{"compound": "the reaction MoO(NH2)(OH)* → MoO2(NH2)* + H* on Mo/N-terminated β-Mo2N(001)", "method": "r2SCAN+rVV10//rev-vdW-DF2", "remark": "this method puts whole depositions too far uphill", "surface reaction energy ΔE, each adsorbate in its own cell [eV]": -0.52}
{"compound": "Ni substitutional at the Hf site of freestanding single-layer 1T-HfS₂", "method": "r2SCAN+rVV10", "remark": "such values missed their lab check", "(−1/0) level relative to the valence band maximum [eV]": 0.78, "(−1/0) level's depth below the conduction band minimum [eV]": 0.84, "vacuum-aligned ε(0/-1) [eV]": -5.93, "(−2/−1) level relative to the valence band maximum [eV]": 1.25, "(−2/−1) level's depth below the conduction band minimum [eV]": 0.38, "vacuum-aligned ε(-1/-2) [eV]": -5.46}